Calculated properties

With DFT-r2SCAN, we obtain for Al3As2P [I-4m2, #119] (remark: doubtful) an electron effective mass of 0.32 m_e.
With DFT-PBEsol, we obtain for Hf6C5 [C2/m] (remark: without LO-TO splitting) a highest zone-center phonon of 675 cm-1.
With optB86b-vdW, we obtain for N3Ti2Zr [I4/mmm, #139] a density of states within about 0.4 eV of the Fermi level of 0.416 states/eV per atom.
Calculations on a V_P (q = 0) center in PW [I41md, #109] (in the tungsten-rich limit, using a cell of 36 atoms) with DFT-PBEsol yield a formation energy of 1.46 eV.
Calculations on the CoFe3Ni2 (010) surface [C2/m, #12] (thickness t = 7.2 Å) with DFT-PBEsol yield a work function of 4.43 eV.
With SevenNet-0 (machine-learned potential), we obtain for the tetragonal GeO2 (100) surface (thickness t = 8.9 Å) a surface energy of 0.78 J/m2.
With r2SCAN+rVV10, we obtain for VFe [Pm-3m] (remark: doubtful) a magnetic moment of 0.41 μB/atom. When it is measured, the saturation moment per atom is 0.49 μB (CuZn type, 0 K, ordered state).
With WC, we obtain for the θ-NTa (11-20) surface [P-6m2, #187] (thickness t = 7.3 Å) a density of states within about 0.2 eV of the Fermi level of 0.525 states/eV per atom.
Calculations on a Zn_Co center in CoCuLaSi2 [I-4m2, #119] (site fraction 1/5) with PET-OMat-S (machine-learned potential) yield a substitution energy of -0.15 eV.
With MACE-MPA-0 (machine-learned potential), we obtain for Ge3Pd5Pt [Amm2, #38] a bulk modulus of 160 GPa.
With HSE03, we obtain for the Be3CdS3Se (11-20) surface [R3m, #160] (thickness t = 5.4 Å) an electron affinity of 3.80 eV.
With DFT-r2SCAN, we obtain for La2MgIn9 [P-3m1] a density of states within about 0.4 eV of the Fermi level of 0.471 states/eV per atom.